Sc2Pt6B (R-3m); the RPA on formation and cohesion (on r2SCAN's orbitals); RPA cohesive energy: 6.19 eV/atom; formation energy in the random phase approximation: -0.97 eV/atom
Nb3Cr3C(311) surface (Fd-3m), spin polarisation off; r²SCAN; γ_surf: 3.21 J/m^2
Pb3Ga3TaSi2O14 (P321); r²SCAN; volumetric mass density: 6.93 g/cm^3; E_hull (compound itself excluded from the hull): 8 meV/atom; E_coh per atom: 5.53 eV/atom
Mn2P4O13 (P21/c); r2SCAN+U; theoretical Eg: 1.76 eV
SiBrCl2 (P21/c); DD-RSH-CAM with spin-orbit coupling; theoretical excess of the smallest direct bandgap over the fundamental bandgap at the DD-RSH-CAM level: 0.02 eV
Na2MgCl4 (Pbam); r²SCAN; formation enthalpy: -2.12 eV/atom
CuC2N2H10Cl4 (P21/c); r2SCAN+rVV10; formation enthalpy: -0.55 eV/atom
PrAg5Al7 (Imm2); r²SCAN; elastic shear modulus: 55 GPa; modulus of elasticity: 140 GPa
Y4Ni3Sn4 (R3); r²SCAN; cell volume per atom: 22.6 Å3/atom
CoAl2 (Fd-3m), (110) surface, no spin; r²SCAN; γ_surf: 1.99 J/m^2
MgCdGe2P4 (I-4); r²SCAN; formation enthalpy: -0.29 eV/atom
zinc-blende indium phosphide (F-43m); G0W0@r2SCAN (with r2SCAN's spin-orbit coupling added); theoretical energy of the minimum direct gap above Eg in G₀W₀ with SO coupling: 0.00 eV